Computed values

DFT-r2SCAN gives triclinic V2Se3 (P1, No. 1) an electron m* at 21° relative to [01−1] of 1.8 m₀, a me* at 20° from the (100) plane normal of 4.5 m₀ and an electron m* at 13° relative to [011] of 6.4 m₀.
r2SCAN+rVV10 gives elpasolite Cs2NaLuCl6 an energy separation between the two highest valence bands of 0.00 eV.
DFT-r2SCAN gives CaAgZn (C2/m) an EFG tensor eigenvalue Vzz for Ca of 0.34 ×10²¹ V/m², a Ca quadrupolar asymmetry parameter ηQ of 0.28, a Ca NQCC (absolute value) of 0.340 MHz, a highest NQR transition frequency for Ca of 0.072 MHz, an EFG tensor eigenvalue Vzz for Ag of 3.38 ×10²¹ V/m² and an Ag quadrupolar asymmetry parameter ηQ of 0.37.
DFT-r2SCAN predicts that hexagonal Mg2AuAl3 (P6_3/mmc, No. 194) has an average volume per atom of 18 Å^3/atom.